Simulation summary

| Crystal | Space group | Case | Functional | Remark | Result |
|---|---|---|---|---|---|
| trigonal AlGa5N6 | P31m | - | DFT (r2SCAN) | - | a 5.497 Å; lattice parameter c 5.161 Å |
| monoclinic ordered In0.4Ga0.6As0.6Sb0.4 | Cm | - | DFT-PBE | - | average distance from In to its 4 nearest neighbors 2.701 Å; average distance from Ga to its 4 nearest neighbors 2.613 Å |
| Ag3Au | - | film, in (0001) orientation,, about 9 Å thick | DFT-PBEsol | doubtful | electronic density of states near the Fermi level (within about 0.2 eV) 0.195 states/eV per atom |
| trigonal SnHf2S6 | P-3m1 | neutral tin-on-sulfur antisite (Sn(S)) (site 3 of 3), 36-atom cell, from the pure elements | PBE+D3(BJ) | doubtful | formation energy E_f 3.9 eV |